Simulation summary

| Formula | System | Method | Remark | Core-level Cu 2p3/2 binding energy (from the Fermi level, calibrated to one measured line) [eV] | Core-level Cu 2p3/2 binding-energy shift (relative to the substrate's own line) [eV] |
|---|---|---|---|---|---|
| bare Cu(100) | surface Cu atom (bonded to 8 Cu, and to N of the adsorbate; 0.2 Å above the adsorbate-free surface's top heavy atom; one of 2 alike) beside the adsorbed product of the step SiMe3(NMe2) → SiMe3* + NMe2*, coverage 0.99 per nm² | PBEsol ΔSCF on r²SCAN+rVV10 geometries | its lab check passed, but had no case like this; the product may have lower forms | 932.40 | -0.42 |